1. alpha-cristobalite SiO2(101) with 4.9 surface OCH3 sites/nm², reaction OMe* + BuSH → SBu* + MeOH (BuSH = butanethiol), surface cell area 1.63 nm², p = 10 Pa: transition-state theory on HSE06-D3(BJ)//r²SCAN+rVV10 (remark: r2SCAN+rVV10 missed its lab check on sticking probabilities) Arrhenius activation energy of the surface reaction starting from the adsorbed state at 250 °C 1.94 eV, log k (base 10, k in s⁻¹) for the surface reaction from the adsorbed state at 250 °C -7.5, lg(k_rev/s⁻¹), T = 250 °C -3.3, log10 of the reactive uptake coefficient at 250 °C -20.8
2. cyclo[CH(SiCl2)CHCHCHCH] adsorbate on PtSi(011) with Si termination (axes b < a < c): r²SCAN+rVV10//rev-vdW-DF2 (remark: the same calculation in rev-vdW-DF2 missed its lab check) E_f (vs. HCl(g), SiH4(g), CH4(g), H2(g)) 2.19 eV